Computed values

CCSD(T)//ωB97X-D3(BJ) run on homogeneous gas reaction SiF4 + SiCl3 → SiF3 + SiCl3F (abstraction route) finished: ΔH_rxn at 298 K = 41.5 kJ mol⁻¹
rev-vdW-DF2 run on a bilayer of α-In2Se3-type In2S3 (fourfold side down) on α-In2Se3-type In2S3 (fourfold side up) sliding from AcBbA BcCaB to AcBbA CaAbC stacking, under a vertical pressure of 1 GPa, sites lettered from the bottom, anions in capitals (remark: not checked against measurements; a layer's own planes slip at some shifts, so it may keep its form only by symmetry) finished: shear domain-wall energy per unit length in the FK model = 0.833 eV/nm, line energy of a tensile domain wall in the Frenkel-Kontorova model = 1.470 eV/nm, Frenkel–Kontorova soliton width for a tensile wall = 5.10 nm
r2SCAN on HSE06 geometries run on c-In2O3, cadmium replacing indium, charge 0, spin 1/2, on the In site with 6 O at a mean 2.19 Å, about C2 symmetry, nucleus: In with 6 O at 2.13 to 2.23 Å, 2.22 Å from the atom with the most spin, mean of 2 alike (remark: the isotropic part lacks core polarization) finished: isotropic part of the ¹¹⁵In hyperfine interaction = -54.2 MHz, axial hyperfine parameter b for indium-115 (with A∥ = a + 2b) = 0.53 MHz
r2SCAN on HSE06 geometries run on zinc-blende AsGa, gallium-on-arsenic antisite neighboring a gallium-on-arsenic antisite, charge -1, spin 1/2, about C1 symmetry, nucleus: Ga with 3 As at 2.45 to 2.53 Å and 1 Ga at 2.54 Å, 2.54 Å from the atom with the most spin (remark: sensitive to the k-mesh; rough, as it's sensitive to the k-mesh; the isotropic part lacks core polarization; in a test radical the isotropic part was over 25% off the all-electron value) finished: A_iso(⁶⁹Ga) = 95.7 MHz, ⁶⁹Ga anisotropic hyperfine parameter b (A∥ = a + 2b) = 11.1 MHz
PBEsol ΔSCF on r2SCAN geometries run on sphalerite SeZn, aluminum replacing zinc neighboring hydrogen at an interstitial site, charge 0, atom: Se with 1 Al at 2.44 Å and 3 Zn at 2.46 to 2.48 Å, 2.4 Å from the defect (remark: such values missed their lab check, which had only other elements) finished: ΔE_B(Se 3d) relative to the perfect crystal = 0.06 eV
binary-encounter-Bethe (BEB) theory on G0W0 levels//ωB97X-D3(BJ) run on gaseous IrMe(CO)4, name: tetracarbonyl(methyl)iridium (remark: not checked against measurements) finished: electron-impact ionisation rate coefficient for Maxwellian electrons at kT = 2 eV = 5.8e-16 m³/s, electron-impact ionisation rate coefficient for Maxwellian electrons at kT = 3 eV = 4.2e-15 m³/s, electron-impact ionisation rate coefficient for Maxwellian electrons at kT = 5 eV = 2.6e-14 m³/s, electron-impact ionisation rate coefficient for Maxwellian electrons at kT = 10 eV = 1.4e-13 m³/s
DFT-r2SCAN run on lithium- and boron-codoped wurtzite ZnO, with 8.33% and 8.33% of cation sites occupied, respectively, stress-free, single Zn40Li4B4O48 special quasirandom structure, collective polarization reversal through the hexagonal-BN-like intermediate (remark: not checked against measurements) finished: polarization reversal barrier = 157.5 meV per formula unit, reaction energy of polarization switching, E_final − E_initial, without dopant rearrangement = -1.9 meV per formula unit, ferroelectric polarization P_s along c, half of the total reversal 2P_s = 88.6 μC/cm2
DFT-HSE06 run on wurtzite AlN (space group P63mc), Ge on Al's site next to S on N's site, in its lowest form at each charge (remark: not checked against measurements) finished: defect relaxation volume for q = 0 = 17.5 Å³, dE_f/dε for biaxial strain in the (001) plane, tension positive, q = 0 = -274 meV/%, minimum ∂E_form/∂ε over orientations, uniaxial tension along [100] with lateral relaxation, charge state 0 = -102 meV/%, highest slope of formation energy vs. tensile strain among defect orientations, uniaxial stress along [100], charge 0 = -95 meV/%
r2SCAN ΔSCF on r2SCAN+rVV10 geometries run on α-cristobalite SiO2(101) with 4.9 single silanols per nm², surface O atom (bonded to Si, and to Sb of the adsorbate; 0.3 Å below the adsorbate-free surface's top heavy atom) beside the adsorbed product of the step O-H* + Sb(OEt)3 → O-Sb(OEt)2* + EtOH, coverage 0.61 per nm² (remark: its lab check passed, but had no case like this; the product may have lower forms; less sure, as electrons probably drifted into a level that the hole pulls down) finished: binding energy E_b of the oxygen 1s level with respect to the vacuum level of the surface without adsorbates (calibrated to one measured line) = 537.01 eV, ΔBE(O 1s) vs. the substrate peak = -0.96 eV, ΔBE_final(O 1s) vs. substrate peak = -0.63 eV
harmonic transition-state theory on RPBE//rev-vdW-DF2 run on the reaction Rh(CH2CHCH2)3* + H* → Rh(CH2CHCH2)2* + CH3CHCH2* on Rh(111) precovered with 5.1 H per nm², 1.57 nm² cell (remark: a lower path, on which other bonds change too, may exist; the path may rise further; only an estimate, as no saddle converged; may be too fast, as any rise to the separated fragments isn't counted) finished: log10 of the forward rate constant in s⁻¹ at 200 °C, per site at unit coverages = 5.6, log10 of the forward rate constant in s⁻¹ at 300 °C, per site at unit coverages = 6.7, log10 of the forward rate constant in s⁻¹ at 400 °C, per site at unit coverages = 7.4
LAK on r2SCAN geometries run on amorphous indium-gallium oxide (1:2 In:Ga), O atom (bonded to 3 Ga; 3.31 Å from the defect) at interstitial H (charge -1; as H on metal; nearest metals In at 1.8 Å, In at 1.9 Å, Ga at 2.6 Å, Ga at 3.0 Å and Ga at 3.1 Å) (remark: such values missed their lab check; a learned potential made the glass; usually not the lowest form at this charge; includes a lasting rearrangement of the glass) finished: ¹⁷O quadrupole coupling C_Q (eQV_zz/h) = 4.81 MHz
HSE06 on r2SCAN geometries run on amorphous indium-gallium oxide (2:1 In:Ga), O atom (bonded to 3 In; 1.83 Å from the defect) at interstitial H (charge +1; as a hydroxyl; nearest metals In at 2.5 Å, In at 2.5 Å, In at 2.6 Å, In at 2.9 Å and Ga at 3.0 Å) (remark: such values missed their lab check; a learned potential made the glass) finished: ¹⁷O quadrupole coupling C_Q (eQV_zz/h) = 4.97 MHz